Simulation summary

We ran PBEsol with spin-orbit coupling on orthorhombic AuBiNa2 (space group Cmcm) and found that its E_inv (PBEsol, negative for inverted bands) is 0.10 eV.